DFT results

* amorphous HfO2 surface with an OH density of 6.7 nm⁻², trimethylgallium adsorbed on a full inhibitor layer of butanethiol (bound by BuSH + OH* → C4H9S* + H2O; 3.3 per nm²), less one molecule per cell,, A = 1.19 nm², P = 10 Pa: transition-state theory on rev-vdW-DF2//r²SCAN+rVV10 (remark: not checked against measurements; one patch of a glass that a learned potential made; with estimated vibrations) log10 of the equilibrium fractional coverage by the intact molecule at 250 °C, ignoring reactions -7.1
* (111)-oriented TiN terminated by a full monolayer of fluorine instead of the next plane of nitrogen, (cyclopentadienyl)tris(dimethylamido)hafnium adsorbed, A = 0.93 nm², P = 10 Pa: transition-state theory on optB88-vdW//r²SCAN+rVV10 (remark: not checked against measurements) log10 of the equilibrium fractional coverage by the intact molecule at 250 °C, ignoring reactions -6.8
* amorphous SiO2 surface with an OH density of 4.1 nm⁻², tetrakis(dimethylamido)hafnium adsorbed on a full inhibitor layer of octylphosphonic acid (bound by OctPO3H2 + OH* → PC8H18O3* + H2O; 4.1 per nm²), less one molecule per cell,, A = 1.45 nm², P = 10 Pa: transition-state theory on rev-vdW-DF2//r²SCAN+rVV10 (remark: not checked against measurements; one patch of a glass that a learned potential made; the reference layer relaxed to a lower form; the slab has a lower form; with estimated vibrations) log10 of the equilibrium fractional coverage by the intact molecule at 250 °C, ignoring reactions -9.2